Formula; Space group; Case; Method; Result
hexagonal CrGe₃La; P6₃/mmc; W_Cr center, dopant: W, 25%; PBEsol; "lattice constant a 6.152 Å; lattice constant c 5.703 Å; mean distance from the doped site to its 6 nearest neighbours 2.557 Å; change in volume per atom 1.795 %"
CoIrNi2Si8; R-3m; -; r2SCAN; bulk modulus 178 GPa